Compound  Theory  Remark  Result  experiment
nickel titanate (10-11) covered by ferroelectric orthorhombic hafnium oxide (100)  r²SCAN+rVV10  -  work per unit area to separate the interface into two free surfaces 1.77 J/m²; minimum atom–atom distance between film and substrate 1.96 Å; interfacial dipole 0.96 eV  -
Al0.8Si0.2O1.37N0.15 on gallium nitride  r²SCAN with hybrid band edges  a learned potential made the glass; this method failed a lab check: barrier for electrons  conduction-band offset ΔEc (Al0.8Si0.2O1.37N0.15 relative to GaN) 2.946 eV  -
Ba4Ta2O9(0001) covered by Nb4AlC3(0001)  r²SCAN+rVV10  this method failed a lab check: work of separation  work per unit area to separate the interface into two free surfaces 0.30 J/m²  -
yttrium orthoaluminate (001) covered by titanium nitride (100)  r²SCAN+rVV10  this method failed a lab check: work of separation  work per unit area to separate the interface into two free surfaces 1.45 J/m²  -
barium(110)/N-terminated ditantalum nitride (11−21) (ε-Fe2N type) interface  r²SCAN+rVV10  -  reversible work per unit area to separate the interface into two free surfaces 1.56 J/m²; adhesion energy Wad (capped at twice the metal's surface energy) 0.80 J/m²; wetting angle 0 °; interlayer distance at the interface 1.73 Å  -
R-3c Ga2O3(10-11) on P63/mmc BaNiO3(11-20)  r²SCAN+rVV10  -  work per unit area to separate the interface into two free surfaces 0.99 J/m²; minimum atom–atom distance between film and substrate 1.98 Å; interfacial dipole 1.58 eV  -
Si0.4Ti0.6O2 on AlGaAs2  dielectric-dependent PBE0  a learned potential made the glass; this method failed its lab check  calculated band-gap energy of the gate insulator 6.119 eV  -
zirconium nitride/aluminum phosphide (001) interface  r²SCAN with HSE06 band edges  this method failed a lab check: a barrier's change between two contacts on one III–V crystal; this method failed a lab check: a barrier's change between two nitrides or other such compounds on Si or Ge  Schottky barrier height for electrons 0.75 eV; Schottky barrier height for holes 1.50 eV  -
Y0.9Sc0.1O1.5 on 4H-SiC  dielectric-dependent PBE0  a learned potential made the glass  calculated band-gap energy of the gate insulator 5.652 eV  -
rubidium iodide (100) covered by barium fluoride (111)  r²SCAN+rVV10  -  work per unit area to separate the interface into two free surfaces 0.23 J/m²; minimum atom–atom distance between film and substrate 2.88 Å; interfacial dipole 0.09 eV  -
P63/mmc WSe2(0001) on P63mc ZnO(0001)A  r²SCAN+rVV10  -  work per unit area to separate the interface into two free surfaces 0.58 J/m²; minimum atom–atom distance between film and substrate 2.75 Å; interfacial dipole -0.66 eV  -
I-42d CuGaSe2(103) on I-42d AgAlS2(103)  r²SCAN+rVV10 with HSE06 band edges  not checked against measurements  valence band offset Ev(CuGaSe2) − Ev(AgAlS2) 1.21 eV; conduction band offset Ec(CuGaSe2) − Ec(AgAlS2) -0.61 eV  -
TaFeTe4 (2L)  r²SCAN+rVV10  this method failed a lab check: work of separation  energy per unit area required to separate the layers 0.362 J/m²  -
Ir2Si/silicon(111) interface, with segregated Sc  r²SCAN with HSE06 band edges  this method failed its lab check  Schottky barrier height for electrons 0.76 eV; Schottky barrier height for holes 0.36 eV  -
amorphous Ga0.8La0.2O1.09N0.27 on GaN  DFT-r2SCAN  a learned potential made the glass  insulator mass density ρ 5.252 g/cc; electronic dielectric constant of the gate insulator 3.920  -
film of scandium borate (10-14) on titanium dioxide (100) (P4_2/mnm)  r²SCAN+rVV10 with HSE06 band edges  -  valence band offset Ev(ScBO3) − Ev(TiO2) -0.22 eV; conduction band offset Ec(ScBO3) − Ec(TiO2) 2.72 eV  -
silver subfluoride (01-11)/sodium hydride (100) stack  r²SCAN+rVV10 with HSE06 band edges  this method failed a lab check: a barrier's change between two metals on one substrate  Schottky barrier height for electrons 2.84 eV; Schottky barrier height for holes 2.05 eV  -
monolayer antimonene stacked on monolayer tin disulfide  HSE06 with r²SCAN's spin-orbit shift  unreliable, as it has next to no gap  calculated band gap of SnS2 2.457 eV; calculated band gap of antimonene 1.466 eV  -
Fm-3m CaTe(100) on Fm-3m CrN(100)  r²SCAN+rVV10 with HSE06 band edges  -  valence band offset Ev(CaTe) − Ev(CrN) -0.07 eV; conduction band offset Ec(CaTe) − Ec(CrN) 0.33 eV  -
P-6m2 LiPd(10-11) on Pm-3m ScRh3(111)  r²SCAN+rVV10  -  work per unit area to separate the interface into two free surfaces 2.91 J/m²; minimum atom–atom distance between film and substrate 2.43 Å; contact potential difference Φ(LiPd) − Φ(ScRh3) -0.60 eV  -
chromium/3C-SiC(110) interface  r²SCAN with HSE06 band edges  this method failed its lab check  Schottky barrier height for electrons 0.45 eV; Schottky barrier height for holes 1.77 eV  Cr on SiC: Schottky barrier for electrons = 1.2 eV (300 K, n-type, highest reported value)
SrSn(010)/indium monoselenide (0001) (P6_3/mmc) stack  r²SCAN+rVV10 with HSE06 band edges  this method failed a lab check: a barrier's change between two metals on one substrate  Schottky barrier height for electrons -0.27 eV; Schottky barrier height for holes 1.40 eV  -
C-type praseodymium(III) oxide (110) covered by bcc tungsten(110)  r²SCAN+rVV10  -  minimum atom–atom distance between film and substrate 1.85 Å; interfacial dipole 3.05 eV  -
Fd-3m Si(110) on F-43m AlSb(110)  r²SCAN+rVV10 with HSE06 band edges  -  valence band offset Ev(Si) − Ev(AlSb) 0.23 eV; conduction band offset Ec(Si) − Ec(AlSb) -0.21 eV  -
ScNiBi(110) covered by zinc(0001)  r²SCAN+rVV10  -  minimum atom–atom distance between film and substrate 2.39 Å; interfacial dipole 0.30 eV  -
InGaO3(11-20) covered by cobalt aluminide (110)  r²SCAN+rVV10  -  minimum atom–atom distance between film and substrate 1.82 Å; interfacial dipole 0.81 eV  -
P4/mmm BaNb4O6(001) on F-43m GaSb(110)  r²SCAN+rVV10  this method failed a lab check: work of separation  work per unit area to separate the interface into two free surfaces 0.56 J/m²  -
Cu3VS4(100) covered by diyttrium carbide (10-14)  r²SCAN+rVV10  -  minimum atom–atom distance between film and substrate 2.81 Å; interfacial dipole -2.03 eV  -
titanium(10-10) covered by zirconium silicate (110)  r²SCAN+rVV10  this method missed its lab check  high-frequency relative permittivity ε∞ of the film normal to the interface 3.83  -
P-4m2 InGaP2(112) [zincblende (110)] on P-4m2 AlGaAs2(112) [zincblende (110)], fit 2  r²SCAN+rVV10  not checked against measurements  valence band offset Ev(InGaP2) − Ev(AlGaAs2) -0.09 eV; conduction band offset Ec(InGaP2) − Ec(AlGaAs2) -0.08 eV  -
nickel monosilicide/silicon(001) interface, with segregated Au  r²SCAN with HSE06 band edges  this method failed its lab check  Schottky barrier height for electrons 0.59 eV; Schottky barrier height for holes 0.53 eV  -
lithium(110)/Pb-terminated lead titanate (100) (tetragonal perovskite type) interface  r²SCAN+rVV10  -  interlayer distance at the interface 2.41 Å  -